First-principles data

LDA predicts that TiNbMo2 [Imm2] has a mean density of states in a window of roughly ±0.2 eV centred on EF of 0.838 states/eV per atom.
GGA-PBEsol predicts that VMoN2 [P4/mmm] (under an applied pressure of 3 GPa) (remark: doubtful) has an avg. Fermi velocity vF of 3.969 10⁵ m/s and a largest local magnetic moment (spin contribution) of 0.405 Bohr magnetons.
GGA-PBE gives perovskite KCoF3 (remark: not the ground state) a mean density of states in a window of roughly ±0.2 eV centred on EF of 0.923 states/eV per atom, a spin polarization near the Fermi level of -100 % and a largest local magnetic moment (spin contribution) of 2.810 Bohr magnetons. Experimentally, KCoF3 (Pm-3m) has an ordered moment of 3.3 μB (perovskite, for Co).
SevenNet-0+D3(BJ) (machine-learned potential) predicts that SrLa2ZrO6 [P21/c] has a polycrystalline shear modulus in the Voigt-Reuss-Hill approximation of 45.14 GPa and a VRH Young's modulus of 116.9 GPa.
GGA-PBEsol predicts that Ru2CoNiSi8 [P2/m] has a mean density of states in a window of roughly ±0.4 eV centred on EF of 0.384 states/eV per atom.
GGA-PBEsol predicts that Mg2Zn2S3Se [P3m1] has a hole conductivity effective mass (directional harmonic mean) of 0.415 m_e.
PET-MAD-S 1.6 (machine-learned potential) predicts that Ba2TiSnO6 [P4/mmm] (uniaxial [001] strain of +3%) has a V/N of 14 A^3/atom.
r²SCAN predicts that Sn2SeTe [P4/mmm] (at 1.5 GPa) has a polycrystalline shear modulus in the Voigt-Reuss-Hill approximation of 31.33 GPa, a VRH Young's modulus of 78.75 GPa, an elastic tensor component C11 of 94.32 GPa, an elastic tensor component C12 of 59.07 GPa, an elastic tensor component C13 of 8.17 GPa and an elastic tensor component C33 of 146.2 GPa.